First-principles data

We ran r2SCAN on Mn3N (P-6m2) and found that its electronic DOS in a window of about ±0.2 eV centered on the Fermi energy is 0.658 states/eV per atom and its Fermi-surface average of v_F is 3.415 10⁵ m/s.
We ran HSE06 on the Ru3PtAl4(11-20) surface (R-3m) (thickness t = 6.3 Å) and found that its electronic DOS in a window of about ±0.2 eV centered on the Fermi energy is 0.358 states/eV per atom.